Q: What does r²SCAN+rVV10 give for the etch step (*Si)2(*SiH)Si(NH2) + HF(g) + H2O(g) → (*Si)2(*SiH)SiF + H2O(g) + NH3(g) (HF replacing NH2, with H2O as the proton's relay) on (NH2 + H)/Si(100)-(2×1) (one pair on each dimer, every NH2 on the same side of the row) (simulation box with 1.18 nm² in-plane area)?
A: The equilibrium length of the product's new Si-F bond is 1.63 angstrom.

Q: What does r²SCAN+rVV10 give for the etch step (*O)2SiF2 + HF(g) → (*O)SiF3 + *OH (HF breaking the Si-O back bond) on α-quartz SiO2(0001) with 9.7 geminal OH groups per nm² (periodic surface cell, 1.44 nm² in area)?
A: The d_Si-F (new bond, product) is 1.58 angstrom and the d_O-H (new bond, product) is 0.97 angstrom.